hybrid DFT (HSE06) run on MnCuGa (P63/mmc, no. 194) (remark: doubtful: it includes the strain energy of another functional's geometry) finished: E_f = -0.1 eV/atom
MACE-MPA-0 (machine-learned potential) run on NaLiTiTeO6 (R3, no. 146) finished: E_f = -2.1 eV/atom
DFT (PBEsol) run on BaLaSi2 (Cmcm, no. 63) finished: E_f = -0.6 eV/atom
r2SCAN+D3(BJ) run on CaZnO2 (P3121) finished: E_f = -2.4 eV/atom